First-principles data

- monoclinic ZrO2 (P21/c), La–N complex (La(Zr)–N(O)), charge +1, spin 1/2, on the O site with 3 Zr at a mean 2.09 Å, about C1 symmetry, nucleus: Zr with 7 O at 2.06 to 2.33 Å, 3.22 Å from the atom with the most spin: HSE (remark: the isotropic part lacks core polarization) axial ⁹¹Zr hyperfine coupling b (A∥ = a + 2b) -1.87 MHz
- hydroxylated wurtzite ZnO(10-10), with 3.0 terminal OH, 3.0 bridging OH and 3.0 H2O per nm², O atom (in C2H3O2; bonded to C; accepting 2 H bonds from O) of reacted acetic acid (split into C2H3O2 (on Zn) and H (on O)), coverage 0.75 per nm²: r²SCAN ΔSCF on r²SCAN+rVV10 geometries (remark: not checked against measurements; other products may be lower) core-level O 1s binding-energy shift (relative to O bonded to C in gaseous AcOH) -1.74 eV, initial-state part of the O 1s shift (relative to O bonded to C in gaseous AcOH) 0.07 eV, final-state (screening) part of the O 1s shift (relative to O bonded to C in gaseous AcOH) -1.81 eV
- 4H-SiC, Ti–H complex (Ti(Si)–H(i)), 4H polytype, charge +1, on the Si site with 4 C at 1.88 to 1.89 Å, atom: Ti with 1 H at 1.88 Å, 4 C at 1.96 to 2.15 Å and 3 Si at 2.56 to 2.57 Å, part of the defect: HSE06 ΔSCF on r²SCAN geometries (remark: such values missed their lab check, which had only other elements) core-level Ti 2p binding-energy shift (relative to Ti on Si's site at charge 0) 0.31 eV
- hexagonal La2O3 (P-3m1), Y–O complex (Y(La)–O(i)), charge -1, spin 1/2, about Cs symmetry, nucleus: O with 1 O at 2.09 Å and 5 La at 2.35 to 3.22 Å, 2.09 Å from the atom with the most spin: r²SCAN on HSE06 geometries (remark: this charge is never the stable one) quadrupole coupling eQVzz/h of ¹⁷O -6.37 MHz, net spin on the atom (in its Voronoi cell) 0.414 electrons
- luzonite Ga0.75Al0.25As (P-43m), substitutional Ni impurity at the Al site, ordered alloy: HSE (remark: less sure for a partly filled d or f shell; a charge may not be stable; this method missed its lab check) transition level above valence band (-1/-2) 1.42 eV, transition level below conduction band (-1/-2) 0.25 eV
- molecular O2 at an interstitial site in a-Ga-Zn-O (Ga:Zn atomic ratio 5:1), void-adjacent site where it sits as triplet O2 in charge state 0, neither O bonded to a metal: HSE06 (relaxed in HSE06) (remark: a learned potential made the glass; not checked against measurements, and a related check on crystals missed; one site in one model) effective correlation energy U 0.35 eV
- reaction SiH3CH3* → SiH2CH3* + H* on Si-terminated IrSi(011) (axes b < a < c) precovered with 4.4 PF3 per nm², slab area 1.57 × 10⁻¹⁴ cm² per cell: r²SCAN+rVV10//rev-vdW-DF2 (remark: the same calculation in rev-vdW-DF2 missed its lab check on clean surfaces' barriers; any barrier to entering the layer is left out) energy of the transition state relative to the gas-phase reactant -0.23 eV
- gas-phase dissociative electron attachment e⁻ + Hf(NMe2)3(OAc) → Hf(NMe2)3 + OAc⁻: r²SCAN-D4//ωB97X-D3(BJ) (remark: not checked against measurements) thermochemical threshold energy at 0 K 2.62 eV
- wurtzite GaN, Al–Li complex (Al(Ga)–Li(Ga)), spin-polarized, total moment 2 μB at charge state 0 and 1 μB at charge state -1: DD-r²SCAN (remark: from an extrapolated curve; such values missed their lab check) relaxation energy (charge 0, from the geometry of charge -1) 0.58 eV, Huang Rhys factor (charge 0, from the geometry of charge -1) 14
- β-Si3N4(0001) with surface group densities of 6.0 nm⁻² for OH and 6.0 nm⁻² for NH, etch step (*N)2(*NH)Si(OH) + HF(g) + NH3(g) → (*N)2(*NH)SiF + H2O(g) + NH3(g) (HF replacing OH, with NH3 as the proton's relay), simulation box with 1.50 nm² in-plane area: transition-state theory on rev-vdW-DF2//r²SCAN+rVV10 (remark: r2SCAN+rVV10 missed its lab check on barriers; a higher saddle may lie on the way; a lower path may exist; a proton is already shared or passed in the adsorbed state; the saddle covers only a later part of the step; the surface is metastable, as it has a lower form) log10 of the rate constant of crossing the barrier in s⁻¹ (from the adsorbed state, 25 °C) -11.5, log10 of the rate constant of crossing the barrier in s⁻¹ (from the adsorbed state, 250 °C) -1.1, log10 of the rate constant of crossing the barrier in s⁻¹ (from the adsorbed state, 600 °C) 4.5
- zircon-type ZrSiO4, N–P complex (N(O)–P(Si)), charge +1, spin 1/2, about Cs symmetry, nucleus: Zr with 7 O at 2.12 to 2.42 Å and 1 N at 2.33 Å, 2.33 Å from the atom with the most spin: DD-PBE0 on HSE06 geometries (remark: the isotropic part lacks core polarization) axial ⁹¹Zr hyperfine coupling b (A∥ = a + 2b) 0.46 MHz
- amorphous In-Ga-Zn oxide (In:Ga:Zn = 4:1:1), O atom (bonded to 3 In and 1 Zn at 2.06 to 2.24 Å), defect-free, quenched sample 7: r²SCAN (remark: such values missed their lab check; a learned potential made the glass) quadrupole coupling C_Q of ¹⁷O -2.89 MHz, field-gradient asymmetry η 0.42
- iodine loss from adsorbed MoOI4 (MoOI4* → MoOI3* + I*) on the Mo/Si-terminated (110) slab of tetragonal MoSi2: optB88-vdW//rev-vdW-DF2 (remark: the same calculation in rev-vdW-DF2 missed its lab check) activation barrier from the adsorbed reactant 0.12 eV, energy of the transition state relative to the gas-phase reactant -6.28 eV
- solid Cr(hmds)2(tmeda), 4 formula units per primitive cell of the C2/c molecular crystal: rev-vdW-DF2 density 1.154 g/cm³, lattice constant along the unique axis 8.570 Å
- Sn-for-Zr substitution in amorphous Cu50Zr50, arithmetic mean over sites: r²SCAN (remark: not checked against measurements; a learned potential made the glass; only 1 site gave a value; sites were chosen for an easy hop of the host's atom) binding energy to a neighbouring Zr vacancy (positive if they attract) 0.11 eV, barrier to hop into a neighbouring Zr vacancy 0.50 eV
- aqueous cleavage of the B-O bond of BF2-OSi(OH)3 (a cluster model of borosilicate glass) by two HF, reactants plus 3 explicit H2O, preformed etchant complex conc. 1 M, associative mechanism: B3LYP-D4/C-PCM (remark: this method missed its lab check; rough, as its top isn't a saddle) Gibbs energy rise at 25 °C (between the two points that set ωB97M-V's barrier) 90.0 kJ/mol